Simulation summary

ωB97X-D3(BJ) predicts that the gas-phase insertion WH2Cp2 + SiF2 → WH(SiHF2)Cp2 has a d(W–H) of the broken bond in the product of 3.41 Å, a W-H Mayer BO (cleaved bond, product) of 0.00, an interatomic distance R(W-Si) of the newly created bond in the product of 2.45 Å, a W-Si Mayer BO (bond formed, product) of 0.99, an interatomic distance R(Si-H) of the newly created bond in the product of 1.49 Å and a Si-H Mayer BO (bond formed, product) of 0.92.